DFT results

PBEsol gives neutral interstitial oxygen in BaOsBiO6 in #149 (vs. pure elements, 27 atoms/cell) (remark: doubtful) a formation energy of -0.39 eV.
r2SCAN gives gallium on the platinum site (site 7 of 7) in Pt7NiSi8 in #6 (site fraction 1/14) a lattice constant a of 5.459 Å, a lattice constant b of 3.624 Å, a lattice constant c of 12.05 Å, a mean distance from the doped site to its 10 nearest neighbours of 2.777 Å and a change in volume per atom of 1.367 %.